DFT results

With r²SCAN, we obtain for a neutral B monovacancy (site 2 of 2) in GaAl3B2N6 (Cm) (36-atom cell, from the pure elements) (remark: doubtful: it includes the strain energy of another functional's geometry) a formation energy of 7.04 eV.